Simulation summary

Compound	Symmetry	Theory	Remark	Energy of mixing ΔE_mix (reference states: TiGeSi and ZrGeSi, both in space group F222) [meV per atom]
ordered Zr₀.₂₅Ti₀.₇₅GeSi	C222, No. 21	LDA	doubtful: it includes the strain energy of another functional's geometry	16.04